First-principles data

## GdTiMoO₆ (space group Pmc2₁)
r2SCAN+U, with PBEsol+U's ε∞ results
highest Γ-point phonon frequency including LO–TO splitting: 870 cm-1
greatest of the three principal refractive indices: 2.80

## MnTiSiO₅ (space group P1̄)
r2SCAN+U, with HSE06's ε∞ results
highest Γ-point phonon frequency including LO–TO splitting: 1049 cm-1
birefringence in the static limit: 6.90

## BaSr3Mn4O12 (space group Im-3m)
r2SCAN+U, with PBEsol+U's ε∞ results
highest Γ-point phonon frequency including LO–TO splitting: 730 cm-1
greatest of the three principal refractive indices: 3.48

## pyrochlore Gd₂Hf₂O₇
r2SCAN, with HSE06's ε∞ results
highest Γ-point phonon frequency including LO–TO splitting: 790 cm-1

## MnTi₂O₅ (space group C2/c)
r2SCAN, with HSE06's ε∞ results
highest Γ-point phonon frequency including LO–TO splitting: 865 cm-1
birefringence in the static limit: 2.61

## Cu3Nb2O8 (space group P-1)
r2SCAN+U, with HSE06's ε∞ results
highest Γ-point phonon frequency including LO–TO splitting: 872 cm-1
birefringence in the static limit: 1.02

## MnFeF5 (space group C2/c)
r2SCAN+U, with HSE06's ε∞ results
highest Γ-point phonon frequency including LO–TO splitting: 674 cm-1
birefringence in the static limit: 1.84

## CuTa2O6 (space group P21/c)
r2SCAN+U, with HSE06's ε∞ results
highest Γ-point phonon frequency including LO–TO splitting: 910 cm-1
birefringence in the static limit: 0.46